Simulation summary

compound	space group	system	observed	functional	remark	electron affinity [eV]
scheelite-type ScVO4(1 0 1) surface	-	film 4.4 angstroms in thickness	-	HSE06	-	3.5
AlBiO4(1 0 0) surface	Cmmm, orthorhombic	film 6.5 angstroms in thickness	-	r2SCAN	-	7.2
ScSeS(0 0 1) surface	C2/m, monoclinic	film 20.2 angstroms in thickness	-	WC	-	4.6
ordered MgSe0.8Te0.2(1 0 0) surface	I-4m2, tetragonal	film 6.4 angstroms in thickness	-	WC	-	3.1
BaCdS2(0 0 1) surface	Pnma, orthorhombic	film 6.9 angstroms in thickness	-	HSE06	-	3.4
TlInSe	C2/m	(100) surface, 10.8 Å film	-	r2SCAN	-	3.3
VNICl3	P-1, triclinic	isolated sheet, 2 monolayers	-	HISS	-	4.7
SiSbTe3	R-3, rhombohedral	isolated sheet, 4 monolayers	-	HSE12s	-	4.0
K2NaRhF6(1 1 0) surface	Fm-3m, cubic	film 11.8 angstroms in thickness	-	r2SCAN+SOC	-	3.1
TiCl2	-	sheet	-	rMS-RPBEl	-	3.1
CuBiS2(11-20) surface	R-3m, rhombohedral	film 8.3 angstroms in thickness	-	rVV10	-	3.7
B1 ZnO(1 1 0) surface	-	film 7.6 angstroms in thickness	ZnO (phase not stated): electron affinity 4.1 eV (from conduction band level relative to vacuum)	HSE03	-	4.9
ScAgTe2	P-421m	(001) surface, 18.2 Å film	-	r2SCAN+D3(BJ)	-	4.2
SiSb2Te4	R-3m, rhombohedral	isolated sheet, 1L nanosheet	-	optPBE-vdW	-	4.3
FrAuSe(1 0 0) surface	Cmcm, orthorhombic	film 3.6 angstroms in thickness	-	r2SCAN	-	2.0
BaHfS3	Pnma	(001) surface, 10.4 Å film	-	HSE06	doubtful: the cells may differ in a second way, such as a distortion that only some of them made, so their differences needn't come from the stated change	4.5
ordered MgS0.8Se0.2(1 0 0) surface	I4/mmm, tetragonal	film 5.6 angstroms in thickness	-	HSE06	-	3.7
CuSbTe	Pnma	(110) surface, 8.2 Å film	-	PBEsol	-	4.3
BaCuBSe3(0 0 1) surface	C2/m, monoclinic	film 21.2 angstroms in thickness	-	HSE06	-	3.1
K2IrO4	C2/m	(001) surface, 5.8 Å film	-	HSE06	-	2.7
CaPS3	R-3	sheet, 2 layers	-	LDA	-	4.3
Rb2IrO2F4	C2/m	(110) surface, 20.7 Å film	-	r2SCAN	-	4.2
double perovskite Ca2ScSbO6(0 1 0) surface	-	film 11.3 angstroms in thickness	-	HSE06	-	3.1
ordered Cd0.75Hg0.25S0.5Se0.5(11-20) surface	R3m, rhombohedral	film 10.5 angstroms in thickness	-	r2SCAN+D4	-	4.5